Formula	Symmetry	System	measured	Method	Work function Φ [eV]
PtBe	Pm-3m	(310) surface	-	PBE	4.72
(0 0 1) IrAcGe surface	P4/nmm	-	-	r²SCAN+rVV10	2.67
(0001) Pb$_4$Hf$_9$C$_6$ surface	R$\bar{3}$m	-	-	r²SCAN+rVV10	4.72
(0001) Th$_5$La$_2$Si$_{12}$ surface	P6/mmm	-	-	r²SCAN+rVV10	3.28
(1 0 2) AuMg$_2$ surface	Pnma	-	-	r²SCAN	3.54
(3 3 1) Bi$_2$Pd surface	Fm$\bar{3}$m	-	-	r²SCAN+rVV10	4.25
(0 1 0) Pt$_3$CaSrBa surface	Cmcm	-	-	r²SCAN+rVV10	1.93
(1 1 0) PdLi$_2$Sb surface	Fm$\bar{3}$m	-	-	r²SCAN	3.75
RaPdZn	P-6m2	(11-20) surface	-	r²SCAN	2.64
(1 0 0) Mo$_6$ScS$_8$ surface	P$\bar{1}$	-	-	r²SCAN	5.25
(0 0 1) alpha-WSi$_2$ surface	-	-	WSi2 (I4/mmm): work function = 4.7 eV (approximate mid-value of reported values)	r²SCAN	4.60
(1 1 1) PtIrSi surface	Pnma	-	-	r²SCAN	5.00